Q: What does DFT (r2SCAN) give for Cu_Al at the Σ3 (111)[1$\bar{1}$0] STGB in CsCl-type IrAl (ground-state solute position, one solute per 0.62 nm² of boundary)?
A: The shortest Cu-Ir distance from the solute is 2.77 Å, the shortest Cu-Al distance from the solute is 3.09 Å, the Bader charge of the Cu solute is 0.33 e and the Voronoi volume of the Cu solute is 17.3 Å³.